Simulation summary

Within PET-MAD-S 1.6 (machine-learned potential), zinc-blende ZnSe (space group F-43m) (+2.25% biaxial strain in the (001) plane) is found to have a strain energy of 5.751 meV atom⁻¹ and a direction-averaged in-plane stress σip (positive for tension) of 1.732 GPa.

Within PBEsol, Al2AsSb (space group P-4m2) (+1.2% uniaxial strain along [001]) is found to have a strain energy of 0.699 meV atom⁻¹ and an applied uniaxial stress (σ > 0 for tension) of 0.750 GPa.

Rb2PtC2 (space group P-3m1) (-1.5% biaxial strain in the (0001) plane) was studied in PET-OMat-S (machine-learned potential), where its strain energy equals 2.196 meV atom⁻¹ and its direction-averaged in-plane stress σip (positive for tension) equals -0.890 GPa.

elemental silver (Ag) ((001) biaxial strain, ε∥ = +1.5%, ε⊥ = 0) was studied in EAM (force field), where its strain energy equals 4.935 meV atom⁻¹ and its direction-averaged in-plane stress σip (positive for tension) equals 2.942 GPa.

Within PBEsol+D3(BJ), indium(III) phosphide (InP) ((111) biaxial strain, ε∥ = +1.5%, ε⊥ = 0) is found to have a strain energy of 5.690 meV atom⁻¹ and a direction-averaged in-plane stress σip (positive for tension) of 2.463 GPa.

delafossite CuAlO2 (space group R-3m) (-1% biaxial strain in the (0001) plane) was studied in LDA, where its strain energy equals 2.257 meV atom⁻¹ and its direction-averaged in-plane stress σip (positive for tension) equals -3.844 GPa.

W (space group Im-3m) (+1% biaxial strain in the (111) plane) was studied in EAM (force field), where its strain energy equals 5.403 meV atom⁻¹ and its direction-averaged in-plane stress σip (positive for tension) equals 5.595 GPa.

B₂NP (space group Cm) (ε_[010] = -1.5%, uniaxial) was studied in LDA, where its strain energy equals 3.409 meV atom⁻¹ and its applied uniaxial stress (σ > 0 for tension) equals -7.782 GPa.